Computed values

Compound & Case & Theory & Remark & Reaction energy before product desorption, relative to the separated reactants [eV] \\
\hline
bare Mo(110) & reaction InCp → C5H4In* + H* (by C-H scission; InCp = (cyclopentadienyl)indium), 1.12 nm² cell & optB88-vdW//r2SCAN+rVV10 & not checked against measurements & -2.82 \\
bare Ru(0001) & reaction AlCl3 → AlCl2* + Cl*, 1.01 nm² cell & r2SCAN+rVV10 & not checked against measurements & -2.92 \\